DFT results

r2SCANh gives a neutral vacant O site (Va_O) in orthorhombic LiNiO₄Sn in Imma a M_tot(with vacancy) − M_tot(pristine) of 2 Bohr magnetons.